PBEsol gives Ni₄GaSi₇ (#215) a magnetic moment per atom of 0.0 μB/atom.
r²SCAN+U gives Ba₂TaMoO₆ (#225) a formation energy per atom of -3.1 eV per atom.
HSE06 predicts that a neutral O vacancy in InSiAsO6 (P312) has a change in net spin moment caused by a single vacancy of 0.00 μ_B.
r²SCAN gives KNa₂LaPd₆B₂ (#160) a contribution of {0001} to the surface area of the equilibrium crystal shape (ECS) of 44 %.
HSE06 predicts that strontium lutetium oxide (#63) has a computed Eg of 4.7 eV.
r²SCAN, averaged at 300 K, over all directions predicts that Mg₂HgCdS₄ (#121) has a ⟨mh*⟩ of 1.10 m0.
r²SCAN+rVV10 gives AgIn5Te4Se4 (P-42m) a magnetic moment per atom of 0.0 μB/atom.
r²SCAN gives a neutral vacant iron site in Fe₂TaSi (#225) (Fe-rich) a ΔEf of 0.4 eV.
r²SCAN gives the Cu₆Au₃Ge(001) surface (#11) a surface energy σ of 0.9 J m⁻².
r²SCAN predicts that SrCa₂Zr₆N₉ (#12) has a computed Eg of 0.0 eV.
HSE06 gives Mg₂ZnO₃ (#71) a formation energy per atom of -2.3 eV per atom.
r²SCAN predicts that Co₁₀AlB₃ (#225) has a bulk modulus B0 of 223 GPa.